Calculated properties

| formula | symmetry | system | functional | calculated band gap [eV] |
|---|---|---|---|---|
| Ti4ZrS10 | P-3m1 | in the Ti4ZrSe10 lattice | r²SCAN+D3(BJ) | 0.64 |